Simulation summary

We ran PET-OMAD-S (machine-learned potential) on NbP (Fm-3m) and found that its energy difference ΔE with respect to the I41md phase is 422.3 meV atom⁻¹.
We ran r2SCAN+rVV10 on MoSbBr (P-6m2) (at 3 GPa) and found that its density of states within about 0.2 eV of the Fermi energy is 0.864 states/eV per atom.